DFT results

Ba2YAlO5 [#14] (for T = 600 K) was studied in r²SCAN, where its κph ∥ a equals 1.2 W/m·K, its b-axis lattice thermal conductivity equals 1.4 W/m·K and its LTC along the c-axis equals 1.1 W/m·K.
Within r²SCAN, AlB2-type zirconium diboride [#191] (for T = 600 K) (remark: metallic, and in good metals electrons carry most of the heat; by r2SCAN, their part is 140 W/(m K) at 300 K; the lattice part leaves out scattering by electrons, so may be too high) is found to have a κph ∥ a of 41 W/m·K, a b-axis lattice thermal conductivity of 41 W/m·K and a LTC along the c-axis of 33 W/m·K.